tetragonal Pt3 S4 Tl2 in P42/m was studied in r2SCAN+rVV10, where its formation energy equals -0.46 eV atom⁻¹.
rhombohedral magnesium hafnate in R3c was studied in PBE0, where its formation energy equals -3.29 eV atom⁻¹.
BaMn4As3 in P4/mmm was studied in DFT (r2SCAN), where its formation energy equals -0.72 eV atom⁻¹.
orthorhombic Ir1 P1 S1 in Pmn21 was studied in DFT (r2SCAN), where its formation energy equals -0.84 eV atom⁻¹.
Within DFT (r2SCAN), cubic Bi1 Li2 Pd1 in F-43m is found to have a formation energy of -0.54 eV atom⁻¹.
Within DFT (r2SCAN), orthorhombic Mn6 Na5 P6 in Cmm2 is found to have a formation energy of -0.66 eV atom⁻¹.
Within DFT (r2SCAN), hexagonal Al1 B4 Cu1 in P6/mmm is found to have a formation energy of 0.09 eV atom⁻¹.
tetragonal Be1 Cl5 Cs1 Na2 in I4/mcm was studied in r2SCAN+rVV10, where its formation energy equals -2.02 eV atom⁻¹.